{"compound": "cubic BN", "system": "W_i, zero net charge", "method": "r2SCAN + T-matrix and Boltzmann transport", "remark": "this method missed its lab check", "number density of defects degrading the 300 K lattice thermal conductivity by 10% [cm⁻³]": 9.3e+17, "number density of defects degrading the 300 K lattice thermal conductivity by 50% [cm⁻³]": 1.4e+19}
{"compound": "bare (0001)-oriented cobalt surface", "system": "surface Co atom (bonded to 9 Co, and to Ta of the adsorbate; 0.1 Å below the adsorbate-free surface's top heavy atom) beside intact adsorbed TaCl5, surface concentration Γ = 1.19 nm⁻²", "method": "r2SCAN on r2SCAN+rVV10 geometries", "ground-state Bader charge of Co [e]": -0.23, "atoms-in-molecules (AIM) charge on Co with the core vacancy present and its charge counted [e]": -0.28, "local spin moment ms(Co) in the ground state [μ_B]": 1.50, "on-site spin magnetic moment μs of Co (XPS final state, with core hole) [μ_B]": 0.27}
{"compound": "monoclinic HfO2", "space_group": "P21/c", "system": "Ba on Hf's site next to Ba on Hf's site, charge -1, spin 1/2, about C1 symmetry, nucleus: Ba with 9 O at 2.35 to 3.32 Å, part of the defect, 2.57 Å from the atom with the most spin", "method": "r2SCAN on HSE06 geometries", "remark": "this charge is never the stable one", "¹³⁷Ba quadrupole coupling constant CQ [MHz]": -104, "net unpaired spin inside the atomic Voronoi polyhedron [electrons]": -0.003}
{"compound": "monoclinic ZrO2", "space_group": "P21/c", "system": "vanadium (V, which isn't a vacancy) on Zr's site, charge 0, spin 1/2, about C1 symmetry, nucleus: Zr with 7 O at 2.04 to 2.29 Å, 3.15 Å from the atom with the most spin", "method": "DD-PBE0 on HSE06 geometries", "remark": "hardly checked against measurements for such a metal; the isotropic part lacks core polarization", "anisotropic component (A∥ − A_iso)/2 of the ⁹¹Zr hyperfine tensor [MHz]": -1.09}
{"compound": "thermal MoSi2 ALD on Si-terminated hexagonal MoSi2(10-11) using a MoI4/SiH3N(CH3)2 pulse sequence", "system": "doses: 10 Pa for 2 s then 100 Pa for 10 s, with 5 s purges", "method": "a mean-field microkinetic model on rev-vdW-DF2 (worse than guessing on published processes)", "remark": "this model missed its lab check; growth from the precursor alone may be false; saturation is unsure, as dense layers rebuild the surface; no growth of MoSi2, with solid MoC favoured; that may be false, as this functional puts deposition too far uphill", "net per-cycle Mo growth at 100 °C [atoms/nm²]": 0.041, "net per-cycle Si growth at 100 °C [atoms/nm²]": 0.0069}
{"compound": "hafnon (HfSiO4)", "system": "Pt_i, μi = μi(pure element) for every species", "method": "HSE06", "remark": "a lower state may be missing; a hybrid suits this metal reservoir poorly; not checked against measurements", "formation energy with the Fermi level at midgap [eV]": 6.51, "favoured charge state with the Fermi energy at the middle of the band gap [e]": 0.00, "energy of formation for net charge +4 with the electron chemical potential at the VBM [eV]": -2.38, "energy of formation for net charge +3 with the electron chemical potential at the VBM [eV]": -1.04, "energy of formation for net charge +2 with the electron chemical potential at the VBM [eV]": 0.47, "energy of formation for net charge +1 with the electron chemical potential at the VBM [eV]": 3.47}
{"compound": "5-coordinated surface site of ScF3 (100)", "system": "reaction Sc(dmae)* + 2 F* → Sc vacancy + ScF2(dmae)(g) (dmae = 2-dimethylaminoethoxide) at a top Sc atom (originally bonded to 5 F), surface area of 1.62 nm² per cell", "method": "ωB97M-V//r2SCAN+rVV10", "remark": "not checked against measurements; includes a rearrangement of the surface; the vacancy's form may be peculiar to r2SCAN+rVV10", "energy required for desorption of the etch product [eV]": 5.84}
{"compound": "[In(C3H4N2)2(OH)(H2O)3]²⁺(aq)", "system": "octahedral, singlet, ligand bound by 2 ring N, protonated at ring N ×2; ligand, in any protonation state: imidazole", "method": "B3LYP-D4/C-PCM with no outer waters", "shortest bond length from In to the ligand's ring N [Å]": 2.194, "longest bond length from In to the ligand's ring N [Å]": 2.216, "d(In–OH) [Å]": 2.065, "shortest indium–water bond length [Å]": 2.303, "longest In–O(aqua) distance [Å]": 2.316}
{"compound": "α-cristobalite SiO2(101) surface with 4.9 single silanol groups per nm²", "system": "band of the torsion of OH bonded to Si (one mode per cell) at the reacting site after the step O-H* + Si(nPr)(OMe)3 → O-Si(nPr)(OMe)2* + MeOH, in-plane cell area of 1.6 nm²", "method": "PBEsol", "remark": "not checked against measurements; the product may have lower forms", "infrared intensity I⊥ (per cell, field perpendicular to the surface plane) [km/mol]": 11}
{"compound": "adsorbed CH3OH on Hf/N-terminated HfN(100)", "method": "detailed balance with unit sticking on rev-vdW-DF2", "remark": "this method missed its lab check on binding energies", "log₁₀ of the desorption rate coefficient in s⁻¹ at 200 °C": 7.2, "log₁₀ of the desorption rate coefficient in s⁻¹ at 300 °C": 8.7, "log₁₀ of the desorption rate coefficient in s⁻¹ at 400 °C": 9.7}
{"compound": "shorted MIM capacitor with a monoclinic (P21/c) ZrO2(001) dielectric and Pt(110) electrodes", "system": "film of 8 cation layers held to the polar phase's cell, 2-fold axis a along the polar phase's long axis, face-centred cubic Pt in-plane strained to the film, abrupt, single domain", "method": "r2SCAN+rVV10", "remark": "not checked against measurements; the electrode is strained by up to 5.3%; an electrode reconstructed", "magnitude of the film's internal electric field along the surface normal [MV/cm]": 0.9}
{"compound": "a-GeSe", "system": "one H2O molecule, single-cell bottleneck, center-to-nearest-atom distance 2.07 Å in the pristine glass, closest approach 2.00 Å between H and Se", "method": "transition-state theory on r2SCAN+rVV10", "remark": "not checked against measurements; a learned potential made the glass; bonds of the glass change; what the saddle joins is unconfirmed; the barrier is only a lower bound for its path; a lower path may be missing; uncertain by an order of magnitude or more; a real film may be far more permeable", "log10 of that cell's dilute-gas permeability in mol/(m s Pa) at 200 °C": -25.9, "log10 of that cell's dilute-gas permeability in mol/(m s Pa) at 400 °C": -22.9}
{"compound": "theta-Al2O3", "system": "N_O, O site in a shell of 3 Al, mean radius 1.79 Å, charge states +1 and 0 with net moments of 0 μB and 1 μB respectively", "method": "r²SCAN", "remark": "this method missed its lab check", "trap level Et − Ev (+1/0) [eV]": 0.27, "trap depth Ec − Et (+1/0) [eV]": 5.30}
{"compound": "monolayer H-MoTe2 on a polar CuBiP2S6 monolayer", "system": "√3×√3 on 1×1 cells, rotated by 30°, the polar layer strained to fit, the polar layer's dipole away from H-MoTe2, which lies on its side without the Cu", "method": "r2SCAN+rVV10", "remark": "not checked against measurements", "valence band offset (H-MoTe2's edge minus the polar layer's) [eV]": 1.197, "valence band edge of H-MoTe2 relative to the vacuum below the polar layer [eV]": -4.794, "conduction band offset (H-MoTe2's edge minus the polar layer's) [eV]": 0.080, "conduction band edge of H-MoTe2 relative to the vacuum below the polar layer [eV]": -3.608}
{"compound": "Ni(CH2CHCH2)Cp adsorbed on Si-terminated NiSi2(111) precovered with 5.2 CH2CHCH2 per nm²", "system": "in-plane cell area 1.15 nm²", "method": "RPBE//rev-vdW-DF2", "remark": "the same calculation in rev-vdW-DF2 missed its lab check on clean surfaces; the search may have missed a lower arrangement of the layer; it binds differently on the clean surface", "shift in adsorption energy vs. the clean surface (positive if weaker) [eV]": 0.90}
{"compound": "slab of Ge(110) whose top-layer atoms are each capped with one H", "system": "etch step (*Ge)(*GeH)2Ge(OH) + HF(g) → (*Ge)(*GeH)GeF(OH) + *GeH2 (HF breaking the Ge-Ge chain bond), simulation cell of 1.36 nm²", "method": "transition-state theory on HSE06-D3(BJ)//r2SCAN+rVV10", "remark": "r2SCAN+rVV10 missed its lab check on barriers", "base-10 logarithm of the reaction rate in s⁻¹ per unoccupied site, starting from the gaseous reactant at 1 Torr and 25 °C": -26.7, "base-10 logarithm of the reaction rate in s⁻¹ per unoccupied site, starting from the gaseous reactant at 1 Torr and 250 °C": -14.1, "base-10 logarithm of the reaction rate in s⁻¹ per unoccupied site, starting from the gaseous reactant at 1 Torr and 600 °C": -7.3, "log10 of the forward rate constant (s⁻¹) at 25 °C, starting from the adsorbed reactant": -25.2, "log10 of the forward rate constant (s⁻¹) at 250 °C, starting from the adsorbed reactant": -9.2, "log10 of the forward rate constant (s⁻¹) at 600 °C, starting from the adsorbed reactant": -0.6}
{"compound": "zinc-blende AlAs", "space_group": "F-43m", "system": "C on As's site next to interstitial H, charge 0, atom: Al with 1 C at 2.02 Å and 3 As at 2.48 to 2.53 Å, 2.0 Å from the defect", "method": "r²SCAN", "ground-state Bader charge of Al [e]": 2.07, "Al Bader charge variation ΔQ with respect to the perfect lattice [e]": 0.08}
{"compound": "amorphous GeS2", "system": "reaction S-S + HCl → S-Cl + H-S of one molecule with one S-S bond, at one 2.05 Å bond picked for a low transition state, with the attacked S bonded to 1 S and 1 Ge, and the leaving S to 1 S and 1 Ge at an angle of 100° to the bond", "method": "r2SCAN+rVV10", "remark": "not checked against measurements; a learned potential made the glass", "relative energy ΔE of the reactant complex (free gas + empty glass = 0) [eV]": -0.19}
{"compound": "bare Au(111)", "system": "reaction WF6 → WF5* + F* (dissociative adsorption), 1.16 nm² cell", "method": "transition-state theory on RPBE//r2SCAN+rVV10", "remark": "r2SCAN+rVV10 missed its lab check on barriers", "log₁₀ of the rate of crossing the barrier from the gas, per free site, in s⁻¹, at p = 1 Torr and T = 100 °C": -41.2, "log₁₀ of the rate of crossing the barrier from the gas, per free site, in s⁻¹, at p = 1 Torr and T = 200 °C": -32.1, "log₁₀ of the rate of crossing the barrier from the gas, per free site, in s⁻¹, at p = 1 Torr and T = 300 °C": -26.1, "log₁₀ of the rate of crossing the barrier from the gas, per free site, in s⁻¹, at p = 1 Torr and T = 400 °C": -21.9}
{"compound": "inverse spinel SnZn2O4", "space_group": "P4_122", "system": "B_O, Wyckoff site 8d, coordinated by 2 Zn and 2 Sn at an average distance of 2.11 Å", "method": "r2SCAN with HSE06 band edges", "remark": "a lower state may be missing; a further charge may be stable", "highest thermodynamically stable charge state [e]": 5, "minimum stable charge state [e]": 2}
{"compound": "an extra Ti atom in amorphous Ru72B28", "system": "relaxed from the largest voids, mean over sites", "method": "PBEsol on r2SCAN geometries", "remark": "not checked against measurements; a learned potential made the glass; other atoms move most in some hops", "solution energy at the saddle point of the lowest-barrier hop, relative to bulk Ti [eV]": 0.82}
{"compound": "ZrHfO4", "space_group": "Pc", "system": "Zn_Hf, polar o-phase, (001) planes stacked Hf/Zr/Hf/Zr, q = -1, spin state S = 1/2, local symmetry ~C1", "method": "r2SCAN on HSE06 geometries", "remark": "this charge is never the stable one", "total net spin on hafnium atoms [electrons]": -0.01, "total net spin on oxygen atoms [electrons]": 1.03, "total net spin on zinc atoms [electrons]": 0.00, "total net spin on zirconium atoms [electrons]": -0.02}
{"compound": "monoclinic Ga2O3", "system": "nearest-neighbor Zn_Ga–H_i pair, Ga site in a shell of 4 O, mean radius 1.84 Å, charge states +1 and 0 with net moments of 1 μB and 0 μB respectively", "method": "DD-r2SCAN", "remark": "such values missed their lab check", "vertical emission energy for radiative capture of an electron by the defect in charge state +1 [eV]": 2.69, "vertical photoionisation energy for electron release from charge state 0 [eV]": 5.31}
{"compound": "reaction AlH3(N(CH3)3)* → AlH3* + N(CH3)3* on Mo(110) precovered with 10.7 O per nm²", "system": "in-plane cell area 1.12 nm²", "method": "harmonic transition-state theory on optB88-vdW//rev-vdW-DF2", "remark": "the same calculation in rev-vdW-DF2 missed its lab check on clean surfaces' barriers; the layer has a lower arrangement that the search missed; the layer rearranges into a higher form than its reference, and a lower one may exist; only an estimate, as no saddle converged; may be too fast, as any rise to the separated fragments isn't counted; further bonds break past the saddle", "log10 γ (reaction probability per gas-phase collision with the surface, no blocking by the layer, 300 °C)": 0.0}
{"compound": "layered hexagonal (held flat) AlN with Mg on 16.7% of the cation sites and Hf on 16.7% of the cation sites", "system": "clamped to the wurtzite phase's (0001) plane at -2% biaxial strain, one quasi-random Al32Mg8Hf8N48 cell", "method": "r2SCAN+rVV10", "effective CN of Al": 3.3, "mean bond length at Al sites [Å]": 1.802, "effective CN of Mg": 3.6, "mean bond length at Mg sites [Å]": 1.943, "effective CN of Hf": 4.1, "mean bond length at Hf sites [Å]": 2.001}
{"compound": "a free-standing (101) film of 6 cation layers cut from tetragonal (P42/nmc) ZrO2", "system": "indexed on a 3.6 × 3.6 × 5.2 Å cell, bare, doped with 1 La for Zr and 1 F for O per 45 Å² cell, dopants in the middle layers", "method": "r2SCAN+rVV10", "remark": "not checked against measurements", "mean change on doping in the bond vectors of cation layer 1, counted from the surface, mean of both faces [Å]": 0.15, "mean change on doping in the bond vectors of cation layer 2, counted from the surface, mean of both faces [Å]": 0.14, "mean change on doping in the bond vectors of cation layer 3, counted from the surface, mean of both faces [Å]": 0.21}
{"compound": "Pca2₁ Hf0.5Zr0.5O2 with 3.12% Sr on cation sites, compensated by vacancies on 1.56% of O sites", "system": "film orientation (111), +2% biaxial strain, single quasi-random Zr16Hf15SrO63 supercell, lowest unconstrained path located for switching 32 formula units", "method": "r2SCAN+rVV10", "remark": "not checked against measurements", "polarization switching barrier [meV per formula unit]": 22.8}
{"compound": "Nb_3 on clean rutile TiO2(110)", "system": "energetically best arrangement flat on the substrate", "method": "r2SCAN+rVV10", "remark": "depends on the slab's thickness", "d_min(Nb-Nb) in the cluster [Å]": 2.61, "shortest interatomic distance to O in the surface [Å]": 2.01, "net atomic charge summed over the cluster, Bader method [e]": 2.89, "Hirshfeld net spin population N↑ − N↓ of the cluster [μ_B]": 0.7, "E_adh (vs. isolated cluster at its as-adsorbed geometry, positive if bound) [eV]": 10.98}
{"compound": "4H-SiC", "system": "nearest-neighbor Si_C–N_i pair, 4H polytype, charge +1, C1 symmetry, local vibrational mode: the 2nd highest of 5, in a phonon gap", "method": "HSE06 at r2SCAN's lattice", "remark": "its lab check passed, but had no case like this", "harmonic vibrational wavenumber [cm-1]": 714}
{"compound": "orthorhombic Ta2Bi2SrO9", "space_group": "Cmc2_1", "system": "Fe_Ta", "method": "HSE06", "remark": "may be too deep; less sure for a partly filled d or f shell; the host's gap is unsure; this method missed its lab check", "trap level Et − Ev (+2/-1) [eV]": 0.96, "trap depth Ec − Et (+2/-1) [eV]": 2.80, "trap level Et − Ev (-1/-2) [eV]": 0.97, "trap depth Ec − Et (-1/-2) [eV]": 2.79, "trap level Et − Ev (-2/-3) [eV]": 3.30, "trap depth Ec − Et (-2/-3) [eV]": 0.45}
{"compound": "W", "space_group": "Im-3m", "system": "iridium atoms randomly occupying tungsten lattice sites, 3.0 defects per 100 lattice sites", "method": "PBEsol", "typical nearest-neighbor distance d(Ir–Ir) [Å]": 5.31, "typical separation of Ir from its nearest W neighbour [Å]": 2.73, "typical nearest-neighbor distance d(W–W) [Å]": 2.70}
{"compound": "reaction Hf(CH3O)(MeCp)2(CH3)(g) + 1/2 Si2Cl6(g) → HfSi(s) + 2 cyclo[C(CH2)CHCHCHCH](g) + CO(g) + 1/2 H2(g) + CH4(g) + 3 HCl(g)", "method": "RPBE//rev-vdW-DF2", "remark": "this method missed its lab check, putting depositions too far uphill", "reaction energy without zero-point or thermal corrections [eV]": 6.35, "Gibbs free energy of reaction at 200 °C and 1 bar partial pressure of each gas [eV]": 1.68, "Gibbs free energy of reaction at 300 °C and 1 bar partial pressure of each gas [eV]": 0.84, "Gibbs free energy of reaction at 400 °C and 1 bar partial pressure of each gas [eV]": 0.01}